Computed values

## fcc In, (001) slab, 7.2 Å slab
PET-OMat-S (machine-learned potential) results
surface energy σ: 0.27 J/m^2
expt.: In (I4/mmm): mean surface energy 0.63 J/m² (generally measured just below melting point)

## LaB5C (P4mm), N substituting for C, 1 in 4
DFT (PBE) results
a-axis lattice constant: 4.183 angstrom
lattice parameter c: 3.929 angstrom
⟨d⟩ from the doped site to its 5 NNs: 1.690 angstrom
change in cell volume per atom: 0.251 %

## rhombohedral CoRh (R-3m), neutral Co vacancy defect (v$_{Co}$), rhodium-rich, 32 atoms/cell
SevenNet-0 (machine-learned potential) results
formation energy: 1.15 eV

## chalcopyrite AgGaS2 (I-42d), Cd substituting for Ag, 25% Cd
revPBE+D3(BJ) results
calculated largest energy gap near the Fermi level: 0.730 eV
calculated highest occupied to lowest unoccupied eigenvalue gap: 0.000 eV
expt.: undoped AgGaS2 (chalcopyrite, I-42d): band gap 2.69 eV (300 K, direct)